DFT results

OFR2 run on MoPt3Si5 (space group P3m1) finished: density of states within about 0.2 eV of the Fermi level = 0.477 states/eV per atom
optB88-vdW run on V3Ru3Ga2 (space group R3m) (remark: doubtful: the average over energy may be far from the value at the Fermi level itself, and can even change the other way) finished: density of states within about 0.2 eV of the Fermi level = 0.669 states/eV per atom
HSE run on LaLuCu2Ni2 (space group P-3m1), lattice fixed to that of LaScCu2Ni2 finished: density of states within about 0.2 eV of the Fermi level = 0.366 states/eV per atom
HSE run on LaNiGe (space group P6_3/mmc) finished: density of states within about 0.2 eV of the Fermi level = 0.607 states/eV per atom
AM05 run on ZrMoCN (space group R3m) finished: density of states within about 0.2 eV of the Fermi level = 0.362 states/eV per atom, mean Fermi velocity = 5.084 10⁵ m/s
optB88-vdW run on cubic perovskite SrFeO3 (space group Pm-3m), +2% biaxial strain in the (111) plane finished: density of states within about 0.2 eV of the Fermi level = 0.231 states/eV per atom, spin polarisation near the Fermi level = -26.99 %, largest spin moment on one atom = 2.879 μB; vs experimental value: unstrained SrFeO3 (cubic perovskite, Pm-3m): ordered moment 2.7 μB (for Fe, spiral order, near-stoichiometric oxygen)
OFR2 run on VAu (space group P4/mmm), +3% [001] uniaxial strain finished: density of states within about 0.2 eV of the Fermi level = 1.100 states/eV per atom, mean Fermi velocity = 3.637 10⁵ m/s, energy relative to the unstrained cell = 4.486 meV/atom, uniaxial stress, positive in tension = 4.135 GPa
AM05 run on Sr2Pd3ZnGa4 (space group P-4m2) finished: density of states within about 0.2 eV of the Fermi level = 0.534 states/eV per atom
HSEsol run on MoNi3 (space group R-3m) finished: density of states within about 0.2 eV of the Fermi level = 0.548 states/eV per atom, spin polarisation near the Fermi level = -18.52 %, largest spin moment on one atom = 1.066 μB
GGA-PBEsol run on FeCo4Cu3 (space group Pmmm), (100) plane strained biaxially by +3% finished: density of states within about 0.2 eV of the Fermi level = 0.988 states/eV per atom, spin polarisation near the Fermi level = -66.34 %, largest spin moment on one atom = 2.609 μB, energy relative to the unstrained cell = 9.142 meV/atom, mean in-plane stress, positive in tension = 3.678 GPa
DFT-LDA run on HfTe3 (space group Cmcm) finished: density of states within about 0.2 eV of the Fermi level = 0.297 states/eV per atom
MS-PBEl run on SrCo4P3 (space group P4/mmm) finished: density of states within about 0.2 eV of the Fermi level = 0.390 states/eV per atom